| Crystal | Symmetry | System | Theory | Remark | Result |
|---|---|---|---|---|---|
| Ag | Fm-3m | interstitial C next to a vacancy of Ag | LAK + defect scattering theory | - | dilute-limit defect resistivity per at.% 10.7 μΩ cm per at.% |
| Al3Ir | P63/mmc | rearranged defect that began as N on Al's site, begun on the 4f Al site | PBEsol + defect scattering theory | not checked against measurements; the lattice has imaginary phonons in one or more functionals; may not be converged with the cell's size; a host atom left its site as it relaxed; may depend on the cell's size | direction-averaged residual resistivity per atomic percent in the dilute limit 67.6 μΩ cm per at.% |